Calculated properties

GeZr2O6 [C2] by SevenNet-l3i5 (machine-learned potential) (remark: doubtful) → heat of formation -2.61 eV atom⁻¹
Y6ZnGaC2 [Fm-3m] by PET-MAD-S 1.6 (machine-learned potential) → heat of formation -0.51 eV atom⁻¹
InBAsSb [Pmm2] by PET-OMat-S (machine-learned potential) → heat of formation 0.20 eV atom⁻¹
ReSSe [R3m] by PBE+D3(BJ) → heat of formation -0.26 eV atom⁻¹
ScBSb2 [Amm2] by SevenNet-0 (machine-learned potential) → heat of formation -0.05 eV atom⁻¹
Ga2AlAs3 [P3m1] by r²SCAN (remark: doubtful: it includes the strain energy of another functional's geometry) → heat of formation -0.51 eV atom⁻¹
α-germanium(II) telluride by GGA-PBE → heat of formation -0.12 eV atom⁻¹ [experiment: formation enthalpy -33.4 kJ/mol (298 K)]
Sr2Fe7F18 [P-1] by PBE+U → heat of formation -2.92 eV atom⁻¹
MoSeTe [Pm] by LDA (remark: doubtful: it includes the strain energy of another functional's geometry) → heat of formation -0.48 eV atom⁻¹
PtZnSeTe [P4/mmm] by PET-OMAD-S (machine-learned potential) → heat of formation -0.19 eV atom⁻¹
Ca2GaPb [Amm2] by PBE+D3(BJ) (remark: doubtful: it includes the strain energy of another functional's geometry) → heat of formation -0.53 eV atom⁻¹
gamma-copper monoiodide by PET-OMat-S (machine-learned potential) (remark: doubtful: it includes the strain energy of another functional's geometry) → heat of formation -0.24 eV atom⁻¹ [experiment: formation enthalpy -67.8 kJ/mol (marshite, 298 K)]